Formula, Space group, Method, Remark, Formation energy [eV per atom]
Si₅C₃Sn₂, "Cm, No. 8", PBEsol, -, 0.33
CsKCd2SbAs, P1, HSE06, -, -0.47
ScPd₅Zn₄, "P4/mmm, No. 123", LDA, doubtful: it includes the strain energy of another functional's geometry, -0.62
Ge₅S₆, "C2/m, No. 12", r²SCAN, doubtful: it includes the strain energy of another functional's geometry, -0.17
Cd₃SnPb₂As₃Sb₃, "Cm, No. 8", r²SCAN, -, -0.06
Ca2Mg3Ag, P63/mmc, PET-OMat-S (machine-learned potential), -, -0.20
SrW₂O₆, "C2/m, No. 12", PBEsol, -, -2.43
Sc₄FeBi, "C2/c, No. 15", optB88-vdW, doubtful: it includes the strain energy of another functional's geometry, -0.38